Simulation summary

Task: estimate the r2SCAN result for AuGeS [Pmn2_1].
Answer: states at the Fermi level per eV per atom of its element (Au 5d) 0.24, states at the Fermi level per eV per atom of its element (Ge 4s) 0.17, states at the Fermi level per eV per atom of its element (Ge 4p) 0.26 and states at the Fermi level per eV per atom of its element (S 3p) 0.36

Task: estimate the r2SCAN result for Rh2Mg3Li [P-3m1].
Answer: volume 15.5 Å³/atom

Task: estimate the r2SCAN result for Ni2CoFe6Y3 [R-3m].
Answer: mean Bader charge (Y) 1.51 e, mean Bader charge (Fe) -0.37 e, mean Bader charge (Co) -0.93 e and mean Bader charge (Ni) -0.70 e

Task: estimate the r2SCAN result for B2 HgPr.
Answer: site moments without 4f moments (Pr) 0.23 μB

Q: What does HSE06 give for Rb3NaCr2O8 [P-3m1]?
A: The calculated band gap is 4.54 eV.

Q: What does r2SCAN+rVV10 give for InPd2F8 [C2/m]?
A: The log moment slope with log volume is 0.24 and the hydrostatic bulk modulus is 49.0 GPa.

Task: estimate the r2SCAN shifted to the HSE06 gap result for Ba3PuTi2O9 [P-3m1].
Answer: refractive index at 589 nm (across c) 2.22 and refractive index at 589 nm (along c) 2.28

Task: estimate the r2SCAN+U result for NiPd2O6Se [C2/c].
Answer: elastic constant (C11) 294 GPa, elastic constant (C12) 74.3 GPa, elastic constant (C13) 74.0 GPa, elastic constant (C22) 239 GPa, elastic constant (C23) 102 GPa and elastic constant (C33) 255 GPa

Task: estimate the r2SCAN result for Zn2AuMgSr [Imm2].
Answer: states at Fermi level with spin-orbit coupling 0.52 per eV per atom

Q: What does r2SCAN give for LaCoCu [P21/c]?
A: The nearest neighbours (Co–Co) is 2.29 Å, the nearest neighbours (Co–Cu) is 2.51 Å and the nearest neighbours (La–Co) is 2.84 Å.

Task: estimate the r2SCAN result for CaYPd [I4mm].
Answer: states at the Fermi level per eV per atom of its element (Ca 3d) 0.59, states at the Fermi level per eV per atom of its element (Y 4d) 0.96 and states at the Fermi level per eV per atom of its element (Pd 4d) 0.16

Q: What does r2SCAN give for Ga2Ni5La [Immm]?
A: The interband ε2 (0.5 eV) is 57, the interband ε2 (0.75 eV) is 46, the interband ε2 (1 eV) is 43, the interband ε2 (1.25 eV) is 41, the interband ε2 (1.5 eV) is 35 and the interband ε2 (2 eV) is 19.